{"formula": "amorphous SiO2 with 4.1 OH per nm²", "case": "reaction O-H* + O-W(NtBu)2(NMe2)* → (O)2W(NtBu)2* + HNMe2 (later ligand exchange; following O-H* + W(NtBu)2(NMe2)2 → O-W(NtBu)2(NMe2)* + HNMe2; the grafted W is bonded to one O of the surface), 1.45 nm² cell", "xc": "r2SCAN+rVV10", "remark": "one patch of a glass that a learned potential made", "TS distance between the H and N atoms that become bonded [Å]": 1.11, "TS distance between the W and O atoms that become bonded [Å]": 3.01, "TS bond length of the O–H bond that is cleaved [Å]": 1.42, "TS bond length of the W–N bond that is cleaved [Å]": 2.12, "lower bound on the imaginary frequency of the transition state [1/cm]": 64}